Calculated properties

Ti at the Σ9 (111)/(-1-15)[1-10] asymmetric tilt grain boundary in fcc Cu, one solute atom per 1.00 nm² by r²SCAN (remark: this method missed its lab check) => lowest segregation energy, referenced to a substitutional site in bulk Cu (negative values favour segregation) -0.33 eV